DFT results

| compound | symmetry | functional | result |
|---|---|---|---|
| Pd4SnSb | C2/m | DFT-r2SCAN | principal EFG component Vzz at the Sn site 21.0 ×10²¹ V/m²; asymmetry parameter η of the Sn EFG tensor 0.64; principal EFG component Vzz at the Sb site 16.8 ×10²¹ V/m²; asymmetry parameter η of the Sb EFG tensor 0.70; abs(CQ) for Sb 221 MHz; highest ν_NQR(Sb) 61.3 MHz |
| C6H22N2O6P2 | P21/c | r2SCAN+rVV10 | principal EFG component Vzz at the P site 3.76 ×10²¹ V/m²; asymmetry parameter η of the P EFG tensor 0.29; principal EFG component Vzz at the N site 2.58 ×10²¹ V/m²; asymmetry parameter η of the N EFG tensor 0.32; abs(CQ) for N 1.28 MHz; highest ν_NQR(N) 1.06 MHz |